compound & space group & case & theory & result & experiment \\
\hline
epsilon-TaN & P-62m & - & r2SCAN & unit-cell edge length a 5.210 Å; c lattice constant 2.913 Å; density ρ 14.18 g cm⁻³; average nearest-neighbour interatomic distance 2.085 Å; shortest interatomic contact 2.043 Å & a = 5.191, c = 2.906 Å (ε, hexagonal), density 14.3 g/cm³ (ε, hexagonal) \\
Au5Sn & R32 & Rh substituting for Sn, 12.5% Rh & r2SCAN & unit-cell edge length a 5.097 Å; c lattice constant 14.57 Å; doped-site bond distance d_avg, averaged over the 12 nearest neighbours 2.888 Å; relative change in volume per atom -0.964 % & - \\
orthorhombic BaLaSi2 & Cmcm & - & r2SCAN & unit-cell edge length a 4.667 Å; cell length b 14.85 Å; c lattice constant 6.754 Å; density ρ 4.719 g cm⁻³; average nearest-neighbour interatomic distance 2.881 Å; shortest interatomic contact 2.452 Å & - \\
trigonal Ge2As2Te5 & P-3m1 & substitutional Pd impurity at the Ge site, 25% Pd substitution & r²SCAN+rVV10 & unit-cell edge length a 4.105 Å; c lattice constant 16.30 Å; doped-site bond distance d_avg, averaged over the 6 nearest neighbours 2.783 Å; relative change in volume per atom -3.682 % & - \\